First-principles data

Q: What does LDA give for BaSr2CaSeS3 [Pm] (remark: doubtful: it includes the strain energy of another functional's geometry)?
A: The energy of mixing ΔE_mix (reference states: BaSr2CaSe4 and BaSr2CaS4, both in space group P2/m) is 11.34 meV/atom.

Task: estimate the r2SCAN0 result for BaSr2CaSe2S2 [P2/m] (remark: doubtful: it includes the strain energy of another functional's geometry).
Answer: energy of mixing ΔE_mix (reference states: BaSr2CaSe4 and BaSr2CaS4, both in space group P2/m) 23.24 meV/atom